Calculated properties

formula & case & theory & Q_Bader(Zn), mean [e] & Q_Bader(Mn), mean [e] & Q_Bader(O), mean [e] \\
\hline
layered hexagonal (held flat) ZnO with Mn on 4.17% of the cation sites & stress-free, one quasi-random Zn46Mn2O48 cell & r2SCAN+rVV10 & 1.31 & 1.47 & -1.32 \\